DFT results

| Crystal | Symmetry | Functional | Ge 4s electron count per atom (filled states) | Occupied Ge 4s band center relative to the Fermi level [eV] | Ge 4p electron count per atom (filled states) | Occupied Ge 4p band center relative to the Fermi level [eV] |
|---|---|---|---|---|---|---|
| tetragonal ordered Hf0.5Zr0.5CuGe2 | P4mm | r2SCAN | 1.4 | -8.74 | 2.9 | -3.21 |